Calculated properties

Formula	System	Method	Remark	Result
W(110), with half a layer of O in threefold hollows (2×1)	N atom (in C6H18HfN3; bonded to 2 C and Hf; one of 2 alike) of the adsorbed product of the step Hf(NMe2)4 → Hf(NMe2)3* + NMe2*, coverage 0.88 per nm²	r²SCAN+rVV10	the product may have lower forms	N-C bond distance 1.45 angstrom; N-Hf bond distance 2.04 angstrom; vertical position with respect to the top non-H surface atom prior to adsorption 3.0 angstrom
adsorbate-free Cu(111)	N atom (bonded to 2 C and W, and to Cu of the surface; one of 2 alike) of intact adsorbed W(NtBu)2(NMe2)2, 0.67 nm⁻² coverage	r²SCAN+rVV10	-	N-C bond distance 1.47 angstrom; N-W bond distance 2.06 angstrom; distance from adsorbate N to the bonded surface Cu atom 2.10 angstrom; vertical position with respect to the top non-H surface atom prior to adsorption 2.3 angstrom